DFT results

hexagonal HfTe2 in P6_3mc by optB86b-vdW → mean density of states in a window of roughly ±0.4 eV centred on EF 0.307 states/eV per atom